Computed values

[Meep, on r2SCAN] Re2Mn3Si [P63/mmc]: photomask dense-line image contrast = 93.0 %, mask ΔBF between two pitches = 9.3 nm
[Meep, on r2SCAN+rVV10] Hg2In4P5Se [Cm]: photomask dense-line image contrast = 92.9 %, mask ΔBF between two pitches = 8.9 nm
[Meep, on r2SCAN] Co3NiSi8 [Pm-3m]: photomask dense-line image contrast = 94.2 %, mask ΔBF between two pitches = 5.2 nm
[Meep, on r2SCAN] SrOsO3 [Pnma]: photomask dense-line image contrast = 99.9 %, mask ΔBF between two pitches = 15.8 nm
[Meep, on r2SCAN] Hf2OsRh [Fm-3m]: photomask dense-line image contrast = 94.7 %, mask ΔBF between two pitches = 5.9 nm
[Meep, on r2SCAN] B2 IrAl [Pm-3m]: photomask dense-line image contrast = 100 %, mask ΔBF between two pitches = 12.8 nm
[Meep, on r2SCAN] Mo2IrB2 [Pnnm]: photomask dense-line image contrast = 93.9 %, mask ΔBF between two pitches = 6.3 nm
[Meep, on r2SCAN+rVV10] IrPdIn2 [P21]: photomask dense-line image contrast = 95.4 %, mask ΔBF between two pitches = 6.4 nm